Simulation summary

trigonal Mn4Sb2AsP (P-3m1)
functional: SevenNet-0 (machine-learned potential)
bulk modulus K: 76 GPa

tetragonal Ag3Ba2Se2S2 (I4/mmm)
functional: PET-MAD-S 1.6 (machine-learned potential)
bulk modulus K: 44 GPa

rhombohedral SnCdK2Cl6 (R3)
functional: PET-OMAD-S (machine-learned potential)
bulk modulus K: 27 GPa

orthorhombic Ni2Cu2RhTi (Imm2)
functional: hybrid DFT (HSE06)
bulk modulus K: 190 GPa

tetragonal Ga5NiMg (P4/mmm)
functional: DFT (PBEsol)
bulk modulus K: 76 GPa

cubic CuZn3O4 (P-43m)
functional: SevenNet-0 (machine-learned potential)
bulk modulus K: 135 GPa

Sn3CuPd2 (R-3c)
functional: SevenNet-l3i5 (machine-learned potential)
bulk modulus K: 91 GPa

tetragonal Ti2MgHfSb2 (I4mm)
functional: DFT (r2SCAN)
bulk modulus K: 92 GPa

tetragonal TaNb4C5 (I4/m)
functional: PET-OMat-S (machine-learned potential)
bulk modulus K: 291 GPa

orthorhombic Cu5Ta (Cmmm)
functional: DFT (PBEsol)
bulk modulus K: 177 GPa

tetragonal IrHf (P4/mmm), fixed NbIr cell
functional: DFT (PBEsol)
bulk modulus K: 312 GPa

trigonal Ag2Li7 (P-31m)
functional: DFT-LDA
bulk modulus K: 34 GPa

Sr2CaIrS6 (P21/c)
functional: DFT (PBEsol)
bulk modulus K: 56 GPa

cubic Au5La (F-43m)
functional: vdW-DF-C09
bulk modulus K: 153 GPa

trigonal Cd4SeTe3 (P3m1), fixed Cd4STe3 cell
functional: DFT (PBEsol)
bulk modulus K: 49 GPa

cubic CrRb3H6 (Fm-3m)
functional: MACE-MPA-0 (machine-learned potential)
bulk modulus K: 21 GPa

CaPb2 (R-3m)
functional: MACE-MPA-0 (machine-learned potential)
bulk modulus K: 28 GPa

hexagonal LuF3 (P6_3/m)
functional: DFT (PBEsol)
bulk modulus K: 82 GPa

Ir2CdGa (Fm-3m)
functional: PET-MAD-S 1.6 (machine-learned potential)
bulk modulus K: 175 GPa

orthorhombic AlMn2WB4 (Pmmm)
functional: DFT (PBEsol)
bulk modulus K: 243 GPa

monoclinic Rb2AsSnH (P2_1/m)
functional: PET-MAD-S 1.6 (machine-learned potential)
bulk modulus K: 19 GPa

rhombohedral In2Ga2Co3 (R-3m)
functional: PET-OMat-S (machine-learned potential)
bulk modulus K: 116 GPa

tetragonal Al2Au2Sr (P4/nmm)
functional: hybrid DFT (HSE06)
bulk modulus K: 78 GPa

tetragonal Cs2N3I (P4/mbm), fixed Cs2N3Br cell
functional: DFT (r2SCAN)
bulk modulus K: 24 GPa